With DFT-r2SCAN, we obtain for a Si dangling bond back-bonded to three O atoms near the SiO2/Si(001) interface (3.1 Å into the amorphous SiO2 from interface 1, total charge 0, reaction: Si-H + H2O → Si-OH + H2) (remark: one path at one site in one model; not checked against measurements) an energy of the initial state relative to the neutral passivated site alone and H2O in the gas of -0.44 eV, an energy of the transition state relative to the neutral passivated site alone and H2O in the gas of 1.25 eV and an energy of the final state relative to the neutral passivated site alone and H2O in the gas of -1.17 eV.
Calculations on the •Si≡O3 defect near the interface of SiO2 on Si-strained Si0.5Ge0.5(001) (3.6 Å into the amorphous SiO2 from interface 2, total charge 0, reaction: Si-F + H2O → Si-OH + HF) with HISS (remark: one path at one site in one model; not checked against measurements) yield an energy of the initial state relative to the neutral passivated site alone and H2O in the gas of -0.11 eV and an energy of the transition state relative to the neutral passivated site alone and H2O in the gas of 1.28 eV.